Crystal  Symmetry  Case  Functional  E_f (BEEF-vdW) [eV atom⁻¹]  Bayesian error estimate for the energy of formation (BEEF-vdW) [eV atom⁻¹]  Uncertainty in the energy above the competing-phase mixture [meV per atom]  Fraction of the ensemble in which it is lower in energy than the mixture of competing phases [%]
cubic KCu3Te3  Pm-3n  compare: mixture  BEEF-vdW  -0.291  0.064  34  23